## MoAg (space group R-3m)
GGA-PBE results
electronic density of states near the Fermi level (within about 0.2 eV): 0.787 states/eV per atom
relative total energy (Cmmm phase taken as zero): 6.55 meV per atom

## orthorhombic Pt3Cd3Sn2 (space group Pmm2, no. 25), (001) in-plane biaxial strain of +1%
GGA-PBE results
lattice parameter a: 3.463 angstrom
b lattice parameter: 8.300 angstrom
cell parameter along the c axis: 5.959 angstrom
theoretical density: 11.24 g/cm^3
avg. NN distance rNN: 2.738 angstrom
minimum first-shell coordination distance d_min of Pt: 2.648 angstrom

## SnSe2 (space group P-3m1), on the lattice of SnS2
PBE+D3(BJ) results
avg. NN distance rNN: 2.672 angstrom
average of the 3 shortest interatomic distances from the Se site: 2.672 angstrom

## rhombohedral BiNbC2 (space group R3m, no. 160)
r2SCAN+rVV10 results
remark: doubtful
direction-averaged hole mass mh (harmonic mean): 0.504 m0